the second transition state in the aqueous oxidation of the Ge-Si bond of Ge(OH)-Si at a corner of a ten-atom cage cut from silicon and capped with H, as on a (111) face, with Si elsewhere (a cluster model of SiGe) by HO2⁻, 3 further explicit waters, etchant at 1 mol/L, multistep oxidation; at this point: Ge-O forms, Ge-Si breaks and O-O breaks by ωB97M-V/SMD//B3LYP-D4 → Wiberg index of the scissile Ge–Si bond to the leaving group 0.34, central Ge atomic charge (IAO) 0.15 e, charge of the departing Si atom in the intrinsic atomic orbital basis 0.72 e, WBI of the forming Ge–O bond 0.16
gallium zinc oxide (amorphous, 1 Ga per 5 Zn), O atom (bonded to 1 Ga and 3 Zn; 3.03 Å from the defect) at interstitial H (charge +1; as a hydroxyl; nearest metals Zn at 2.4 Å, Zn at 2.4 Å, Zn at 2.5 Å, Zn at 2.5 Å and Zn at 2.7 Å) by r2SCAN (remark: not checked against measurements; a learned potential made the glass; without the cell's charged background, about 0.2 eV higher per unit of positive charge; with the core hole its sign may differ) → O 1s binding energy shift in the initial-state approximation, relative to the O mean in the pristine film 0.18 eV, initial-state contribution to the O 1s binding energy shift, referenced to the same atom with no defect present -0.04 eV
(CH3)2NNH2(ads) → CH3N(CH2)NH2(ads) + H(ads) on Ru(0001) with 1.3 nm⁻² of preadsorbed 2,3-dimethylbutadiene, 1.59 nm² cell, dmbd: 2,3-dimethylbutadiene by harmonic transition-state theory on optB88-vdW//rev-vdW-DF2 (remark: the same calculation in rev-vdW-DF2 missed its lab check on clean surfaces' barriers; may be too fast, as any rise to the separated fragments isn't counted) → log10(k1/s⁻¹), forward step, T = 200 °C 6.5, log10(k1/s⁻¹), forward step, T = 300 °C 7.6, log10(k1/s⁻¹), forward step, T = 400 °C 8.3
non-crystalline In–Ga–Zn oxide with [In]:[Ga]:[Zn] = 1:4:1, O atom (bonded to 3 Ga; 3.58 Å from the defect) at interstitial H (charge +1; as a hydroxyl; nearest metals Ga at 2.4 Å, Ga at 2.4 Å, Ga at 2.7 Å, In at 3.1 Å and Ga at 3.1 Å) by r2SCAN (remark: not checked against measurements; a learned potential made the glass; without the cell's charged background, about 0.2 eV higher per unit of positive charge; with the core hole its sign may differ) → O 1s binding energy shift in the initial-state approximation, relative to the O mean in the pristine film 0.42 eV, initial-state contribution to the O 1s binding energy shift, referenced to the same atom with no defect present 0.04 eV
attack of water on silicon (modeled by the Si(SiH3)F2-H cluster), aided by H3PO4(aq), with rupture of the Si–H bond, with 3 extra explicit water molecules and 1 M etchant, via an associative route by LC-ωPBE-D3(BJ)/SMD//B3LYP-D4 (remark: this method missed its lab check; the change with temperature is unreliable) → log10 of the pseudo-first-order Eyring rate constant per bond in s⁻¹ at 80 °C and 1 mol/L etchant 1.1, log10 of the pseudo-first-order Eyring rate constant per bond in s⁻¹ at 160 °C and 1 mol/L etchant 1.6
isolated Ta(ads) at step B (triangular microfacet) of Co(0001) by r²SCAN+rVV10 (remark: this method missed its lab check on metal adatoms) → step-foot adsorption energy, E_ads = E(slab+atom) − E(slab) − E(atom) -7.314 eV
initially bare Mo(110), then modified (added Br: 4.8 per nm²), recoil ejection of MoBr from the surface, kick along the outward normal to the group MoBr as a whole with ligands that it shared with its neighbours, which has 10 Mo-Mo and 2 Br-Mo bonds to the surface and whose Mo lies 2.13 Å below the highest atom, 0.84 nm² cell at 0 K by r2SCAN (remark: this method missed its lab check on differences between elements' cohesive energies) → energy cost of removing a neutral MoBr group with both fragment and surface held rigid 8.43 eV
reaction Si2H6* → SiH3SiH2* + H* on Rh(111) precovered with 1.3 hfac per nm², 1.57 nm² cell, hfac: hexafluoroacetylacetonate by rev-vdW-DF2 (remark: this method missed its lab check on clean surfaces' barriers; it may split as it lands; no saddle was found on the path; further bonds break past the saddle) → proposed-path barrier height above the adsorbed initial state 0.02 eV
bare Pt(111), C atom (bonded to 2 H, O and C) of intact adsorbed EtOH, coverage 0.94 per nm² by RPBE ΔSCF on r²SCAN+rVV10 geometries → C 1s core-level binding energy (CLBE, Fermi-level reference, aligned to one measured peak) 285.73 eV
the gas-phase abstraction Al(C2H5)3 + NH2 → Al(C2H4)(C2H5)2 + NH3 by ωB97X-D3(BJ) → entropy of reaction at 298 K and 1 bar -7.2 J/(mol K), zero-point energy correction to the reaction enthalpy 8.1 kJ mol⁻¹
Hf(NEtMe)4 adsorbed on hydroxylated bixbyite In2O3(111), with 3.4 bridging OH per nm², coverage 0.56 per nm², reacted: HfC12H33N4 (with H from the surface, on O) by ωB97M-V//r²SCAN+rVV10 (remark: not checked against measurements; other products may be lower) → ΔE_ads, reactive, from the gas phase (exothermic < 0) -2.25 eV
monoclinic ZrO2 (P21/c), Ca on Zr's site next to Cl on O's site, charge -1, on the O site with 3 Zr at 2.05 to 2.16 Å, atom: Cl with 4 Zr at 2.43 to 3.25 Å, 9 O at 2.62 to 3.03 Å and 1 Ca at 2.66 Å, part of the defect by r²SCAN ΔSCF (remark: such values missed their lab check, which had only other elements) → ΔEB(Cl 2p) relative to Cl_O (q = +1) -0.59 eV, Cl 2p initial-state CLS vs. Cl_O (q = +1) -0.65 eV, final-state relaxation contribution to the Cl 2p BE shift (reference: Cl on the O sublattice at charge +1) 0.06 eV
gaseous Mo(cod), name: (1,5-cyclooctadiene)molybdenum by binary-encounter-Bethe (BEB) theory on G0W0 levels//ωB97X-D3(BJ) (remark: not checked against measurements) → electron-impact total ionization cross section (TICS) at 8 eV 0.689 Å², electron-impact total ionization cross section (TICS) at 10 eV 2.53 Å², electron-impact total ionization cross section (TICS) at 12 eV 4.75 Å², electron-impact total ionization cross section (TICS) at 15 eV 9.01 Å², electron-impact total ionization cross section (TICS) at 20 eV 15.8 Å², electron-impact total ionization cross section (TICS) at 30 eV 24.7 Å²
Mo(N(CH3)2)4 adsorbed on Si-terminated tetragonal MoSi2(112) by rev-vdW-DF2 (remark: some starts fell apart, so it may be short-lived) → ΔE_ZPE upon adsorption 0.21 eV, q_ads (Bader) -0.61 e, work function change upon adsorption at one adsorbate per 1.65 nm² -1.21 eV
gas-phase dissociation SeMe(NiPr2) → SeMe + NiPr2 by r²SCAN-D4//ωB97X-D3(BJ) (remark: not checked against measurements) → bond dissociation energy at 0 K 1.73 eV
rutile GeO2 (P42/mnm), Hg on Ge's site, net spin 2 μB at charge 0 and 1 μB at charge -1 by r²SCAN + one-dimensional multiphonon theory with HSE06 coupling (remark: other routes probably dominate; such values missed their lab check badly, and real capture can be far faster) → direct non-radiative multiphonon capture cross-section for holes at 300 K, defect initially in charge state -1 1e-21 cm²
Sn on Ga's site with added H near the interface of amorphous SiO2 on β-Ga2O3(-201), 2.6 Å into β-Ga2O3 from interface 1 by HSE06 (remark: one site in one model; not checked against measurements) → binding energy (positive if bound) relative to interstitial H 5.2 Å into the β-Ga2O3 (Fermi level at the VBM of β-Ga2O3) -0.40 eV, binding energy (positive if bound) relative to interstitial H 5.2 Å into the β-Ga2O3 (Fermi level at mid-gap of β-Ga2O3) -0.40 eV
indium gallium oxide (amorphous, 1 In per 1 Ga), In atom (neighbours O at 2.15, 2.15, 2.16, 2.26, 2.30 and 2.37 Å; nearest metal Ga at 3.04 Å; 3.56 Å from the defect) at interstitial H (charge +1; as a hydroxyl; nearest metals Ga at 2.4 Å, Ga at 2.4 Å, In at 2.8 Å, In at 2.9 Å and Ga at 3.0 Å) by r2SCAN (remark: not checked against measurements; a learned potential made the glass; includes a lasting rearrangement of the glass; without the cell's charged background, about 0.2 eV higher per unit of positive charge; with the core hole its sign may differ) → In 1s binding energy shift in the initial-state approximation, relative to the In mean in the pristine film 0.56 eV, initial-state contribution to the In 1s binding energy shift, referenced to the same atom with no defect present 0.59 eV
amorphous In-Ga-Zn oxide (In:Ga:Zn = 3:1:1), Zn atom (bonded to 4 O; to 3 O without the defect; 3.65 Å from the defect) at an O vacancy (charge +2; the missing O was bonded to 3 In and 1 Zn; nearest metals In at 2.5 Å, In at 2.6 Å, Zn at 2.7 Å, In at 2.9 Å and In at 3.4 Å) by r2SCAN (remark: such values missed their lab check; a learned potential made the glass) → QCC C_Q for Zn-67 -24.8 MHz, asymmetry parameter η of the electric field gradient tensor 0.84
Si dangling bond (two C, one N back bonds) with the Si exchanged for P, near the nitrided SiO2–4H-SiC(11-20) interface, interface 1, depth 0.7 Å on the 4H-SiC side by HSE06 (remark: one site in one model) → net spin magnetic moment in charge state +1 1 μ_B, d(P–N), shortest bond of the P atom, q = +1 1.677 Å, IAO charge of the P atom, charge state +1 1.11 e, Hirshfeld spin population of the most spin-polarized atom, P, charge state +1 0.52 μ_B
cubic BP (F-43m, cubic), Ga_P substitutional defect at a 30° Shockley partial with B core, Burgers vector 1/6⟨112⟩, line along ⟨110⟩, glide plane (111), core structure: glide set, with its core atoms paired along the line, one defect per 12.8 Å of line by r2SCAN → shortest interatomic distance from Ga in the bulk crystal (charge state -1) 2.05 Å, Löwdin atomic charge on Ga in the bulk (q = -1) 0.27 e, Hirshfeld moment on the Ga atom in the bulk crystal (q = -1) 0.16 μ_B
amorphous LaAlO3 network, reaction Al-O + H2 → Al-H + H-O of one molecule with one Al-O bond, for a representative 1.76 Å bond between the Al under attack (bound to 4 O) and the leaving-group O (bound to 2 Al and 1 La, at 113° and 125° to the bond) by r²SCAN+rVV10 (remark: a learned potential made the glass; other bonds change too) → ZPE(pre-reaction complex) − ZPE(free molecule) − ZPE(empty glass) 0.23 eV
atomic Al adsorbed on Al/Co-terminated CoAl(110) precovered with 14.3 Al per nm², periodic surface cell of 0.91 square nanometres by rev-vdW-DF2 → d_min(Al_ads-Al_surf) 2.68 Å
cubic CoSi2 (Fm-3m, cubic), cleavage fracture on a (111) plane decorated with Mo_Co substitutional defects, fluorite-type structure, 2.05 Mo per nm² (1 per 4 primitive surface cells), charge-neutral cell, cleaved between atomic planes 1.53 Å apart, Si-terminated on both sides by r²SCAN+rVV10 on r²SCAN geometries (remark: not checked against measurements) → change in relaxed ideal work of fracture per Mo atom (energy at the new surface minus that in the bulk, negative if embrittling) -0.92 eV, relative change in relaxed work of separation with respect to the pure crystal -7.9 %, relaxed work of separation W_sep (both surfaces combined) 3.54 J m-2